DFT results

With SevenNet-l3i5 (machine-learned potential), we obtain for LuGe2TaO6 (P4/mmm) a ΔEf of -1.92 eV atom⁻¹.

Calculations on Cs2PbGeI6 (No. 123) (under 1.5 GPa pressure) with PBE+D3 yield a calculated bandgap energy of 0.23 eV.

Calculations on AlInGa6P2As6 (No. 8) ([100]–[010] shear strain: +1.5%) with LDA yield an average nearest-neighbor distance of 2.400 Å, a shortest center-to-vertex distance in the Al coordination polyhedron of 2.389 Å and a d_max from Al to its first coordination shell of 2.451 Å.

Calculations on CdC2Se2 (No. 7) with PET-OMAD-S (machine-learned potential) (remark: without LO-TO splitting) yield a highest phonon wavenumber at q = 0 (without LO–TO splitting) of 996 1/cm.